Simulation summary

anatase TiO2 with 1 Si for Ti in 8 formula units, (001) film at 0% biaxial strain, space group P-42m, the ideal anatase cell's axes a ≤ b, single domain at 0 K and fixed strain / LDA (remark: the same calculation in r2SCAN+rVV10 missed its lab check) / mean static relative permittivity: 34.2 / static dielectric constant ε_s normal to the film plane: 23.8 / ε_s along a: 39.4 / zero-frequency dielectric constant for E ∥ b: 39.4 / static dielectric tensor component ε_cc: 23.8
tetragonal Hf0.5Zr0.5O2 in P42/nmc with Gd at 12.5% and Ce at 6.25% of the cation sites and O vacancies at 3.12% of the O sites for charge neutrality, stress-free, Hf13Zr13Gd4Ce2O62 SQS supercell, one configuration / PBEsol (remark: the same calculation in r2SCAN+rVV10 missed its lab check; the tetragonal cell is distorted, and is tetragonal only on average; nearer to cubic than to tetragonal) / one third of the trace of the static dielectric tensor at fixed strain: 29.6 / lowest principal static dielectric constant at constant strain: 27.8 / intermediate principal component of the static permittivity tensor (clamped): 29.0 / ε_max^S (static, largest principal value): 31.9
KNbO3 with the perovskite structure, (001)-oriented film under -2% biaxial strain, space group P4mm, pseudocubic axes with a ≤ b, single domain, 0 K, constant strain / PBEsol (remark: the same calculation in r2SCAN+rVV10 missed its lab check; the cell is polar, so this may be a frozen ferroelectric's response) / mean static relative permittivity: 214 / static dielectric constant ε_s normal to the film plane: 15.1 / ε_s along a: 310 / zero-frequency dielectric constant for E ∥ b: 318 / static dielectric tensor component ε_cc: 15.1
P21/c HfO2 with 18.8% of the cations replaced by Sm, charge-balanced by O vacancies at 4.69% site concentration, stress-free, Hf26Sm6O61 SQS supercell, one configuration / r2SCAN+rVV10 / one third of the trace of the static dielectric tensor at fixed strain: 17.3 / lowest principal static dielectric constant at constant strain: 15.3 / intermediate principal component of the static permittivity tensor (clamped): 17.9 / ε_max^S (static, largest principal value): 18.8
P21/c ZrO2 with 18.8% of the cations replaced by Tm, charge-balanced by O vacancies at 4.69% site concentration, stress-free, Zr26Tm6O61 SQS supercell, one configuration / r2SCAN+rVV10 (remark: the monoclinic phase is strongly distorted) / one third of the trace of the static dielectric tensor at fixed strain: 20.0 / lowest principal static dielectric constant at constant strain: 18.1 / intermediate principal component of the static permittivity tensor (clamped): 19.9 / ε_max^S (static, largest principal value): 21.9
t-HfO2:Ni (P42/nmc) with 9.38% Ni on the cation sublattice and 4.69% charge-compensating V_O on the O sublattice, stress-free, Hf29Ni3O61 SQS supercell, one configuration / r2SCAN+rVV10 (remark: this method missed its lab check; the tetragonal cell is distorted, and is tetragonal only on average) / one third of the trace of the static dielectric tensor at fixed strain: 21.8 / lowest principal static dielectric constant at constant strain: 20.6 / intermediate principal component of the static permittivity tensor (clamped): 22.1 / ε_max^S (static, largest principal value): 22.6
SrTiO3 (perovskite, 4 f.u.) with Mg-for-Ti substitution (×1) and O vacancy (×1), most stable configuration found, fully relaxed, Pm symmetry, pseudocubic a ≤ b ≤ c, clamped single-domain values at 0 K / LDA (remark: the same calculation in r2SCAN+rVV10 missed its lab check; a very soft mode makes the permittivity uncertain along one axis; the cell is polar, so this may be a frozen ferroelectric's response; omits the quantum motion that keeps real SrTiO3 non-polar) / mean static relative permittivity: 93.6 / ε_s along a: 57.4 / zero-frequency dielectric constant for E ∥ b: 68.9 / static dielectric tensor component ε_cc: 155
C-doped tetragonal ZrO2 (P42/nmc) with 3.12% of the cation sites substituted, stress-free, Zr31CO64 SQS supercell, one configuration / r2SCAN (remark: the same calculation in r2SCAN+rVV10 missed its lab check; the tetragonal cell is distorted, and is tetragonal only on average; the cell is held, and may deform if free) / one third of the trace of the static dielectric tensor at fixed strain: 50.3 / lowest principal static dielectric constant at constant strain: 20.4 / intermediate principal component of the static permittivity tensor (clamped): 53.5 / ε_max^S (static, largest principal value): 77.0